r2SCAN+SOC predicts that ZrMnNiSi2 in I-4m2 has a μ_orb of Zr (spins ∥ b) of -0.002 μB, a μ_orb of Mn (spins ∥ b) of 0.027 μB, a μ_orb of Zr (spins ∥ [−0.60 0 1]) of 0.001 μB, a μ_orb of Mn (spins ∥ [−0.60 0 1]) of 0.016 μB and a μ_orb of Ni (spins ∥ [−0.60 0 1]) of 0.002 μB.
r²SCAN gives Ti5Pt6Cu in Immm an EFG asymmetry parameter η at the Cu site of 0.28.
r2SCAN+SOC gives Hf2Co2Sn in Cmmm a Hf orbital moment for magnetization along the a axis of -0.011 μB, an orbital moment of Hf for c-axis magnetisation of -0.010 μB and an orbital moment of Co for c-axis magnetisation of 0.058 μB.
r²SCAN gives Ba6Ge2N in P21/c an effective mass of electrons of 1.20 m_0.
r²SCAN gives SrAu4Te in F-43m an electric field gradient Vzz at Au of -27.6 ×10²¹ V/m², an EFG asymmetry parameter η at the Au site of 0.00, a modulus of the gold nuclear quadrupole coupling e²Qq/h of 365 MHz and a highest NQR transition frequency for Au of 183 MHz.
r2SCAN+rVV10 predicts that magnesium(10-10)/monolayer molybdenum diselenide has a change in E_vac after adding the 2D layer of 0.674 eV.
r²SCAN predicts that the 197Au Mössbauer spectrum of MnPd2Cu2Au in Pmc21 has a Mössbauer quadrupole splitting of gold of 1.07 mm/s, an electric field gradient Vzz at Au of 8.76 ×10²¹ V/m² and an EFG asymmetry parameter η at the Au site of 0.98.
HSE gives Fe_Zr in a-ZrO2 (mean over sites) (remark: this method failed its lab check; a learned potential made the glass) a Hubbard correlation energy U_eff of the center with charge -1 of 2.28 eV.
r²SCAN predicts that Ti2RhIr5 in Amm2 has an EFG asymmetry parameter η at the Rh site of 0.15.
r2SCAN+U gives TbVO3 in P21/c a stiffness coefficient c46 of 1.7 GPa.
r²SCAN predicts that the 197Au Mössbauer effect in ScAu in Cmcm has a Mössbauer quadrupole splitting of gold of 2.79 mm/s, an electric field gradient Vzz at Au of 26.3 ×10²¹ V/m² and an EFG asymmetry parameter η at the Au site of 0.08.
r2SCAN with HSE06 band edges predicts that O vacancy in Ag2VO2(AsO4) in P-1 (site 2i at 0.4 0.62 0.31) (remark: further charges may be stable) has a (2+/0) CTL above the VBM of 1.03 eV and a (2+/0) CTL below the CBM of 1.88 eV.
r²SCAN gives NbCoAu in Cmcm an electric field gradient Vzz at Au of -12.9 ×10²¹ V/m², an EFG asymmetry parameter η at the Au site of 0.05, a modulus of the gold nuclear quadrupole coupling e²Qq/h of 171 MHz and a highest NQR transition frequency for Au of 85.4 MHz.
r2SCAN with HSE06 band edges predicts that Fe on Mg's site in Mg2Ge3O8 in C2/m has a (2+/+) CTL above the VBM of 0.85 eV.
r2SCAN+rVV10 predicts that RbEu2Cl6 in P-31m has an average QTAIM atomic volume of Rb of 29.1 Å³, an average QTAIM atomic volume of Eu of 18.5 Å³ and an average QTAIM atomic volume of Cl of 37.6 Å³.
r2SCAN with HSE06 band edges predicts that Sb on Ge's site in Sr2MgGe2O7 in P-421m (in the growth that favours it most) has a defect formation energy at mid-gap of 1.07 eV.
r²SCAN predicts that NiPd7 in Fm-3m has a g(EF) of 1.14 per eV per atom.
r²SCAN gives the 193Ir Mössbauer effect in LaIrPtAl5 in Imm2 a Mössbauer quadrupole splitting of iridium of -0.16 mm/s, an electric field gradient Vzz at Ir of -0.96 ×10²¹ V/m² and an EFG asymmetry parameter η at the Ir site of 0.68.
r2SCAN+SOC gives HfCr3Ge2 in P63/mmc a magnetocrystalline anisotropy constant of 0.60 MJ/m³ and an anisotropy field Ba of 6.0 T.
r²SCAN predicts that Sr4Ca5Mg2 in P2/m has a Sr 4d partial density of states at the Fermi level per eV per Sr atom of 0.75 and a Ca 3d partial density of states at the Fermi level per eV per Ca atom of 0.48.
r2SCAN with HSE06 band edges predicts that Cl on O's site in BaSr2O3 in Immm (site 4j at 0.5 0 0.18, in the growth that favours it most) (remark: further charges may be stable) has a defect formation energy at mid-gap of 0.09 eV.
r²SCAN predicts that Zr2TiAu in P42/mmc has an electric field gradient Vzz at Au of -3.50 ×10²¹ V/m², an EFG asymmetry parameter η at the Au site of 0.76, a modulus of the gold nuclear quadrupole coupling e²Qq/h of 46.3 MHz and a highest NQR transition frequency for Au of 25.3 MHz.
r²SCAN predicts that CdAl2SeS3 in P1 has a Cd RMS displacement per axis at 298 K of 0.122 Å, an Al RMS displacement per axis at 298 K of 0.100 Å, a Se RMS displacement per axis at 298 K of 0.104 Å and a S RMS displacement per axis at 298 K of 0.106 Å.
r²SCAN predicts that BaAuGa2Ge in I4mm has a modulus of the gold nuclear quadrupole coupling e²Qq/h of 72.5 MHz and a highest NQR transition frequency for Au of 36.3 MHz.